We ran HISS on V_O with SH added, near the amorphous HfO2/amorphous In2O3 interface (in the amorphous In2O3, 0.6 Å away from interface 1) (remark: one site in one model; one charge is only metastable; the glass itself may hold the carrier; the passivant doesn't stay bonded at the defect; includes a wider rearrangement of the stack; the same calculation in HSE06 missed its lab check) and found that its transition level above valence band of amorphous In2O3 (+3/+2) is 3.59 eV.